Simulation summary

revTPSS gives trigonal strontium oxide (P-3m1) a formation energy of -2.7 eV atom⁻¹. As measured, SrO (NaCl type, Fm-3m) has a formation enthalpy of -592 kJ/mol (298 K).